Pt3Cu3Al2 (space group Pmmm) was studied in r2SCAN, where its shear modulus equals 81.6 GPa, its Young's modulus equals 215 GPa, its Poisson ratio equals 0.32, its density equals 12.8 g/cm³, its hydrostatic bulk modulus equals 198 GPa and its universal anisotropy index equals 0.51.

Within r2SCAN, V2Rh5Pt (space group Amm2) is found to have a shear modulus of 133 GPa, a Young's modulus of 344 GPa, a Poisson ratio of 0.29, a density of 12.4 g/cm³, a hydrostatic bulk modulus of 279 GPa and a universal anisotropy index of 0.20.

Sr3Zn2In (space group P4/mmm) was studied in r2SCAN, where its shear modulus equals 19.1 GPa, its Young's modulus equals 47.0 GPa, its Poisson ratio equals 0.23, its density equals 4.58 g/cm³, its hydrostatic bulk modulus equals 29.1 GPa and its universal anisotropy index equals 0.62.

Sr2ZnAl2 (space group C2/m) was studied in r2SCAN, where its shear modulus equals 22.8 GPa, its Young's modulus equals 56.6 GPa, its Poisson ratio equals 0.24, its density equals 3.55 g/cm³, its hydrostatic bulk modulus equals 36.2 GPa and its universal anisotropy index equals 0.37.

Within r2SCAN, IrPTe (space group P21/c) is found to have a shear modulus of 97.3 GPa, a Young's modulus of 241 GPa, a Poisson ratio of 0.24, a density of 10.1 g/cm³, a hydrostatic bulk modulus of 153 GPa and a universal anisotropy index of 0.45.

indium orthotantalate (InTaO4) (space group Cmmm) was studied in r2SCAN, where its shear modulus equals 86.3 GPa, its Young's modulus equals 226 GPa, its Poisson ratio equals 0.31, its density equals 8.06 g/cm³, its hydrostatic bulk modulus equals 188 GPa and its universal anisotropy index equals 2.7. Measurements on InTaO4 (wolframite, P2/c) find a bulk modulus of 179 GPa.

Within r2SCAN, Pd4Pt4Sb (space group I4/mmm) is found to have a shear modulus of 50.1 GPa, a Young's modulus of 139 GPa, a Poisson ratio of 0.39, a density of 15.8 g/cm³, a hydrostatic bulk modulus of 213 GPa and a universal anisotropy index of 1.2.

Within r2SCAN, LaMg5Ge2 (space group Immm) is found to have a shear modulus of 36.1 GPa, a Young's modulus of 88.5 GPa, a Poisson ratio of 0.23, a density of 3.71 g/cm³, a hydrostatic bulk modulus of 53.7 GPa and a universal anisotropy index of 0.65.

Within r2SCAN, Ca4PtAu3 (space group Pmm2) is found to have a shear modulus of 23.9 GPa, a Young's modulus of 62.8 GPa, a Poisson ratio of 0.32, a density of 7.99 g/cm³, a hydrostatic bulk modulus of 55.8 GPa and a universal anisotropy index of 0.40.

Within r2SCAN, La2Rh3Sn5 (space group Ibam) is found to have a shear modulus of 37.7 GPa, a Young's modulus of 101 GPa, a Poisson ratio of 0.34, a density of 8.61 g/cm³, a hydrostatic bulk modulus of 102 GPa and a universal anisotropy index of 0.30.

MnNi12Zn3 (space group P4/mmm) was studied in r2SCAN, where its shear modulus equals 80.9 GPa, its Young's modulus equals 212 GPa, its Poisson ratio equals 0.31, its density equals 8.98 g/cm³, its hydrostatic bulk modulus equals 189 GPa and its universal anisotropy index equals 1.6.

C5H4CuN2O4 (space group P21/c) was studied in r2SCAN+rVV10, where its shear modulus equals 11.2 GPa, its Young's modulus equals 29.7 GPa, its Poisson ratio equals 0.33, its density equals 2.30 g/cm³, its hydrostatic bulk modulus equals 26.7 GPa and its universal anisotropy index equals 1.5.